{"formula": "organosilicate glass (SiCOH) with CH2 as a quarter of its bridges (modelled as Si32C16O48H32)", "case": "reaction Si-C + CH3OH → Si-OCH3 + H-C of one molecule with one Si-C bond, at one 1.84 Å bond picked for a low product, with the attacked Si bonded to 3 O and 1 C, and the leaving C to 2 H and 2 Si at angles of 106°, 111° and 117° to the bond", "xc": "r2SCAN+rVV10", "remark": "the glass is a bond-switching model", "ΔZPE of the pre-reaction complex (vs. free molecule + bare glass) [eV]": 0.04, "zero-point energy (ZPE) contribution to the transition state energy, referenced to the isolated molecule and the empty glass [eV]": -0.06, "zero-point contribution to the energy of reaction (referenced to the isolated molecule and pristine glass) [eV]": 0.06}
{"formula": "amorphous Nb2O5", "case": "reaction Nb-O + H2 → Nb-H + H-O of one molecule with one Nb-O bond, at one 1.88 Å bond picked for a low transition state and for a low product, with the attacked Nb bonded to 5 O, and the leaving O to 2 Nb at an angle of 99° to the bond", "xc": "r2SCAN+rVV10", "remark": "a learned potential made the glass", "ΔZPE of the pre-reaction complex (vs. free molecule + bare glass) [eV]": 0.21}